The (11-20) surface of BeZn2Te3 (beryllium zinc telluride) in P3m1, No. 156 (8.4 Å film) was studied in HSE06, where its surface energy equals 0.3 J/m².

Within MACE-MPA-0 (machine-learned potential), the (110) surface of intermetallic PdAgZn2 in Fm-3m, No. 225 (8.7 Å film) is found to have a surface energy of 0.9 J/m².

The (110) surface of intermetallic VMnAl2 in F-43m, No. 216 (16.6 Å film) was studied in SevenNet-0 (machine-learned potential), where its surface energy equals 1.6 J/m².

Within PBEsol, the (010) surface of Hf2Se3 (hafnium selenide) in C2/c, No. 15 (16.7 Å film) is found to have a surface energy of 0.7 J/m².